Calculated properties

When a neutral P vacancy (9-fold site) in MnPdP (space group P31m) (27-atom cell, from the pure elements) is calculated with PBEsol, the defect formation energy is 3.79 eV.
We ran mBEEF on Cu₂SbTe₃(010) (space group No. 9) (t_film = 7.3 Å) (remark: doubtful: it includes the strain energy of another functional's geometry) and found that its surface energy is 0.05 J/m2.
When a selenium substitutional on phosphorus in MgPt₅P (space group No. 123) (1 of 4 replaced) is calculated with AM05 (remark: doubtful: it includes the strain energy of another functional's geometry), the substitution energy is 2.15 eV.
We ran PET-OMat-S (machine-learned potential) on MnFeCoPd(110) (space group No. 99) (t_film = 7.7 Å) and found that its surface energy is 1.76 J/m2.
When Au₂Cu₃AgIn₈ (space group No. 1) is calculated with HSE06, the calculated band gap is 0.00 eV.
When HfV₂P (space group No. 63) is calculated with r2SCAN, the energy of formation is -0.87 eV/atom.
When a (100) slab of LuFe₄Ge₂ (approx. thickness 10 Å, Si instead of the outermost Ge) is calculated with PBEsol, the mean distance to the nearest neighbour is 2.369 Å, the height between the outermost atoms is 10.04 Å and the distance from a replaced site to the nearest atom of the rest of the film is 2.263 Å.
When VNbO₄(100) (space group No. 113) (t_film = 9.4 Å) is calculated with vdW-DF, the ionization energy is 5.16 eV.
We ran rVV10 on an ultrathin sheet of MnPSe₄ (space group No. 12) (layer number N = 1) and found that its energy of formation is -0.11 eV/atom.
When the neutral silver self-interstitial in AgCu₂BiF₈ (space group No. 97) (vs. pure elements, 24 atoms/cell) is calculated with PBEsol, the defect formation energy is 1.29 eV.
We ran BEEF-vdW on Sc₆ZnTe₂(101̄0) (space group No. 189) (t_film = 20.0 Å) and found that its density of states within about 0.2 eV of the Fermi level is 1.264 states/eV per atom.
When Y₄CoPd(110) (space group No. 15) (t_film = 12.7 Å) is calculated with r2SCAN, the mean distance to the nearest neighbour is 2.757 Å, the distance between the film's outermost nuclei is 10.86 Å and the shortest distance between two atoms is 2.592 Å.
We ran HSE06 on In₈Sn₃(100) (space group No. 12) (t_film = 5.1 Å) (remark: doubtful: it includes the strain energy of another functional's geometry) and found that its surface energy is 0.38 J/m2.
We ran r2SCAN on neutral antisite rhodium on the zinc sublattice (next to 12 Zn) in RhZn₇ (space group No. 225) (32-atom supercell) and found that its mean outward shift of the defect site's first shell of neighbours is -0.029 Å and its largest shift of a host atom is 0.029 Å.
We ran r2SCAN+rVV10 on an iodine substitutional on sulfur (site 3 of 4) in TiMoS₂Se₂ (space group No. 6) (x_I = 25%) and found that its lattice constant a is 5.847 Å, its lattice constant b is 3.379 Å, its lattice constant c is 12.74 Å, its mean distance from the doped site to its 3 nearest neighbours is 2.789 Å and its change in volume per atom is 4.623 %.
We ran r2SCAN on a (100) slab of TiPd₂Sn (t_film ≈ 8 Å, surface ∥ parent {110}_tet, Rh replacing the outermost Pd) and found that its density of states within about 0.2 eV of the Fermi level is 0.700 states/eV per atom, its spin polarisation near the Fermi level is 25.02 % and its largest spin moment on one atom is 0.970 μB.
We ran PET-MAD-S 1.6 (machine-learned potential) on Sn3PbSSe2Te (space group I4/mmm) and found that its energy of formation is -0.42 eV/atom.
When Sc2Se3 (space group P21/m) is calculated with PBEsol, the bulk modulus is 43 GPa.
When Fe₄AlSi₃ (space group No. 123) is calculated with MS-B86bl, the density of states within about 0.4 eV of the Fermi level is 0.406 states/eV per atom.
We ran rMS-RPBEl on V₇Rh(100) (space group No. 139) (t_film = 10.4 Å) (remark: doubtful: it includes the strain energy of another functional's geometry) and found that its surface energy is 2.75 J/m2.
When a neutral W vacancy in a sheet of TaWS3Se (36-atom cell) is calculated with r2SCAN, the height between the outermost atoms is 3.571 Å, the mean outward shift of the defect site's first shell of neighbours is 0.059 Å and the largest shift of a host atom is 0.402 Å.
When In2Ga2N3As (space group P3m1) is calculated with optB88-vdW, the density of states within about 0.4 eV of the Fermi level is 0.074 states/eV per atom.
When Hf₂NbGa (space group No. 123) is calculated with PBEsol, the lowest optical phonon at the zone centre (negative if imaginary) is 102.7 cm⁻¹.
When the (11-20) surface of Zr3N2 (space group R3m) (8.0 Å film) is calculated with PBEsol, the work function is 3.28 eV.